DFT results

compound; symmetry; method; result
trigonal AuBi2; #164; r2SCAN+rVV10; Au–Bi nearest-neighbor distance 2.86 Å
tetragonal Y2RhPt9; #123; r²SCAN; enthalpy of formation -0.67 eV/atom